Crystal & System & Theory & Remark & Result \\
\hline
cyclo[CH$_2$CHCHCHCHCHCHCH](ads) on Cu(111) & - & RPBE//rev-vdW-DF2 & the same calculation in rev-vdW-DF2 missed its lab check & E$_{form}$ using CH$_4$ gas and H$_2$ gas as references 11.59 eV \\
one added water molecule (whole or as two hydroxyls) in amorphous In-Ga-Zn oxide (In:Ga:Zn = 2:1:3) & at a site beside a void where it rests at charge 0 as two hydroxyls, with O bonded to Zn at 1.97 Å, Zn at 2.08 Å, In at 2.26 Å, and O bonded to Ga at 1.84 Å, Zn at 2.04 Å, Fermi level at the conduction band minimum, against water vapour & r2SCAN & a learned potential made the glass; not checked against measurements, and a related check on crystals missed; without dispersion; one site in one model & formation energy in charge state 0 -1.07 eV \\